DFT results

[GFN1-xTB (tight binding)] rutile (TiO2), -1% uniaxial strain along [001]: strain energy = 0.754 meV per atom, σ_uniaxial (tensile > 0) = -2.639 GPa
[MACE-MPA-0 (machine-learned potential)] Sn2GeSiO8 (Cmmm, #65), -1.5% biaxial strain in the (010) plane, other dimensions held: strain energy = 9.889 meV per atom, average in-plane stress (tensile positive) = -10.31 GPa
[MACE-MPA-0 (machine-learned potential)] NiFeS4 (P2/m, #10), +1% uniaxial strain along [100]: strain energy = 0.691 meV per atom, σ_uniaxial (tensile > 0) = 1.618 GPa
[GFN1-xTB (tight binding)] ordered In0.5Ga0.5N (P3m1, #156), +3.6% shear strain between [0001] and [1-100]: strain energy = 1.897 meV per atom, τ_shear = 1.124 GPa
[PET-OMat-S (machine-learned potential)] HfTi2VO8 (Cmmm), +1.6% biaxial strain in the (010) plane, other dimensions held: strain energy = 9.965 meV per atom, average in-plane stress (tensile positive) = 8.633 GPa
[PET-OMAD-S (machine-learned potential)] wurtzite SiGe (P63mc), +2.4% uniaxial strain along [11-20], other dimensions held: strain energy = 4.965 meV per atom, σ_uniaxial (tensile > 0) = 3.109 GPa
[PBEsol] HfTi2Se6, sheet, +2.4% uniaxial strain in its plane, at right angles to a shortest lattice vector: strain energy = 3.818 meV per atom, uniaxial stress (tension positive) = 1.531 N/m
[PET-MAD-S 1.6 (machine-learned potential)] ordered Zr0.5Ti0.5N (P4/mmm, #123), -1.5% uniaxial strain along [001]: strain energy = 4.209 meV per atom, σ_uniaxial (tensile > 0) = -8.147 GPa
[LDA] Se (P3121, #152), +3% biaxial strain in the (0001) plane: strain energy = 3.839 meV per atom, average in-plane stress (tensile positive) = 1.133 GPa
[rev-vdW-DF2] WSeTe (P-3m1, #164), +1% biaxial strain in the (0001) plane: strain energy = 2.520 meV per atom, average in-plane stress (tensile positive) = 1.780 GPa
[PBEsol] Al2GaLa2As (Imm2, #44), +0.8% biaxial strain in the (001) plane: strain energy = 1.072 meV per atom, average in-plane stress (tensile positive) = 0.953 GPa
[PET-OMat-S (machine-learned potential)] CdSnSSe, 2D form, -0.8% biaxial strain in its plane: strain energy = 0.441 meV per atom, average in-plane stress σ_2D (+ tensile, − compressive) = -0.185 N/m
[PBEsol] ordered Ga0.25Al0.75N (P3m1, #156), -1% biaxial strain in the (0001) plane: strain energy = 3.175 meV per atom, average in-plane stress (tensile positive) = -4.686 GPa
[PBEsol] YAgCs2Cl6 (Fm-3m, #225), +2% biaxial strain in the (001) plane: strain energy = 2.562 meV per atom, average in-plane stress (tensile positive) = 0.699 GPa
[PET-OMAD-S (machine-learned potential)] Al2GaN3 (P3m1, #156), +1% biaxial strain in the (0001) plane, other dimensions held: strain energy = 3.183 meV per atom, average in-plane stress (tensile positive) = 4.643 GPa
[MACE-MPA-0 (machine-learned potential)] TiZr2SiO8 (Cmmm, #65), -3% uniaxial strain along [100], other dimensions held: strain energy = 14.21 meV per atom, σ_uniaxial (tensile > 0) = -13.99 GPa
[PBE+D3] Ga3In5Se5S3 (Pm, #6), +3% biaxial strain in the (001) plane, other dimensions held: strain energy = 13.78 meV per atom, average in-plane stress (tensile positive) = 2.513 GPa
[PBE] Ir3LaSi2 (P6/mmm, #191), -1% biaxial strain in the (0001) plane: strain energy = 3.903 meV per atom, average in-plane stress (tensile positive) = -3.580 GPa
[MACE-MPA-0 (machine-learned potential)] BaSrZr2O6 (R3m), +2.25% biaxial strain in the (0001) plane, other dimensions held: strain energy = 15.71 meV per atom, average in-plane stress (tensile positive) = 7.000 GPa
[PET-OMat-S+D3(BJ) (machine-learned potential)] GaIn3Se2S2 (P3m1, #156), -2.4% biaxial strain in the (0001) plane: strain energy = 8.960 meV per atom, average in-plane stress (tensile positive) = -2.354 GPa
[PET-OMat-S (machine-learned potential)] Pt3Pd3GeSi2 (Amm2), -2.4% biaxial strain in the (001) plane: strain energy = 4.524 meV per atom, average in-plane stress (tensile positive) = -2.150 GPa
[MACE-MPA-0 (machine-learned potential)] ordered W0.5Mo0.5 (Cmme, #67), -2% biaxial strain in the (010) plane: strain energy = 22.74 meV per atom, average in-plane stress (tensile positive) = -12.02 GPa
[PET-OMAD-S (machine-learned potential)] GaAl3Sb2As2 (Cmm2, #35), +3.6% biaxial strain in the (001) plane: strain energy = 16.66 meV per atom, average in-plane stress (tensile positive) = 2.729 GPa
[PBE+D3(BJ)] ordered WS0.5Se1.5 (P3m1, #156), -0.5% uniaxial strain along [1-100]: strain energy = 0.441 meV per atom, σ_uniaxial (tensile > 0) = -1.177 GPa